First-principles data

r2SCAN gives the (131) surface of La2Pt4Ga3 [Cmce] (remark: perhaps lowered by a distortion) a surface formation energy of 1.09 J m-2.